Crystal & Space group & Functional & Remark & Result & observed \\
\hline
barium hafnium selenide (Ba2HfSe4) & Cmce & HSE06 & - & computed direct gap E_g^dir 1.79 eV & - \\
lithium tungsten selenide (Li2WSe4) & I-42m & HSE06 & - & computed direct gap E_g^dir 2.51 eV & - \\
LiKGeF6 & R3 & HSEsol & - & computed direct gap E_g^dir 9.00 eV; ρ 2.94 g/cm^3; decomposition energy (negative if stable) 19 meV/atom & - \\
BiFeO3 & P213 & PBE+U & - & computed direct gap E_g^dir 1.81 eV & - \\
Au6SeS2 & P42/nnm & r²SCAN+D4 & - & computed direct gap E_g^dir 2.41 eV & - \\
A-type praseodymium(III) oxide & P-3m1 & HSE06 & 4f levels left out & computed direct gap E_g^dir 5.54 eV & - \\
LiGaS2 & Pna21 & HSE06 & - & computed direct gap E_g^dir 4.24 eV; ρ 2.90 g/cm^3; decomposition energy (negative if stable) -108 meV/atom & band gap 4.15 eV, density 2.94 g/cm³ (calculated X-ray density) \\
copper(I) bromide (CuBr) & Fddd & HSE06 & - & computed direct gap E_g^dir 2.32 eV & CuBr (F-43m): band gap 2.94 eV (298 K) \\